First-principles data

Task: estimate the r2SCAN meta-GGA result for the Mössbauer signal from 121Sb nuclei in Sc3C2Sb (P6_3/mmc).
Answer: Sb Mössbauer isomer shift with respect to InSb -1.43 mm/s, nuclear quadrupole coupling constant of antimony 20.88 mm/s, electric field gradient V_zz at Sb -47.6 ×10²¹ V/m² and EFG asymmetry parameter η at the Sb site 0.00

Q: What does r2SCAN meta-GGA give for SnB2S4 (Cccm)?
A: The avg. Bader vol. (Sn) is 23.4 Å3, the avg. Bader vol. (B) is 3.7 Å3 and the avg. Bader vol. (S) is 25.0 Å3.

Q: What does r2SCAN meta-GGA give for HfPdGa (P-62m)?
A: The average interband ε₂ between 800 and 2500 nm is 23.

Task: estimate the r2SCAN meta-GGA result for Sn8Co7 (P2/m).
Answer: density of states at the Fermi energy including spin-orbit interaction 0.37 per eV per atom

Q: What does r2SCAN meta-GGA give for Ca2Pt3CuGa4 (P-4m2)?
A: The real part of the dielectric constant at a wavelength of 633 nm is -14 and the Im(ε) at 633 nm is 13.

Q: What does r²SCAN+rVV10 give for C10H10Cl4CuN2S (P-1)?
A: The electron effective mass along an axis tilted 2 degrees from [110] is 35 m_0.

Task: estimate the r²SCAN+rVV10 result for Cs2NaLi2I5 (C2/m).
Answer: formation energy per atom -1.57 eV per atom

Task: estimate the r²SCAN+rVV10 result for KScIn2Cl6 (R-3).
Answer: avg. Bader vol. (K) 21.3 Å3, avg. Bader vol. (Sc) 9.5 Å3, avg. Bader vol. (In) 33.9 Å3 and avg. Bader vol. (Cl) 32.0 Å3